Calculated properties

Q: What does PBEsol + dilute-defect thermodynamics give for Al₅W [P6₃22, no. 182] (Al-rich by 0.2 at.%) (remark: the same calculation in r2SCAN missed its lab check on diffusion in compounds)?
A: The effective activation energy for Al-vacancy-mediated diffusion in the basal plane at 300 °C (formation + migration) is 2.24 eV, the Q_eff ⊥ c (300 °C, Al antisite-vacancy pair, formation + migration) is 4.95 eV and the Q_eff (E_f + Em) for diffusion via Al interstitials, ⊥ c, 300 °C is 4.47 eV.

Task: estimate the RPBE + dilute-defect thermodynamics result for Al₂Lu [Fd-3m, no. 227] (Lu-rich by 0.2 at.%) (remark: the same calculation in r2SCAN missed its lab check on diffusion in compounds).
Answer: Ea,eff(V_Al, 300 °C), formation plus migration 1.67 eV, Ea,eff(V_Lu, 300 °C), formation plus migration 3.46 eV, Arrhenius activation energy of Al antisite-vacancy pair diffusion at 300 °C, including defect formation and migration 6.86 eV, Arrhenius activation energy of Lu antisite-vacancy pair diffusion at 300 °C, including defect formation and migration 1.72 eV, effective Ea of diffusion by the divacancy mechanism at 300 °C, sum of formation and migration energies 4.13 eV and Ea = E_f + Em for diffusion by the Al interstitial mechanism at 300 °C, effective value 4.36 eV

Task: estimate the PBEsol + dilute-defect thermodynamics result for Zr₄Al₃ [P6/mmm, no. 191] (Al-rich by 0.2 at.%) (remark: the same calculation in r2SCAN missed its lab check on diffusion in compounds).
Answer: effective activation energy for Al-vacancy-mediated diffusion in the basal plane at 300 °C (formation + migration) 3.90 eV, Q_eff ⊥ c (300 °C, Zr antisite-vacancy pair, formation + migration) 6.79 eV and effective activation energy for divacancy-mediated diffusion in the basal plane at 300 °C (formation + migration) 5.78 eV

Q: What does r2SCAN + dilute-defect thermodynamics give for Mo3Al [Pm-3n] (0.2 at.% excess Mo) (remark: this method missed its lab check on diffusion in compounds)?
A: The Ea,eff(V_Al, 300 °C), formation plus migration is 6.19 eV, the Ea,eff(V_Mo, 300 °C), formation plus migration is 5.12 eV, the Arrhenius activation energy of Al antisite-vacancy pair diffusion at 300 °C, including defect formation and migration is 9.01 eV, the Arrhenius activation energy of Mo antisite-vacancy pair diffusion at 300 °C, including defect formation and migration is 5.86 eV, the Ea = E_f + Em for diffusion by the Al interstitial mechanism at 300 °C, effective value is 8.35 eV and the Ea = E_f + Em for diffusion by the Mo interstitial mechanism at 300 °C, effective value is 7.69 eV.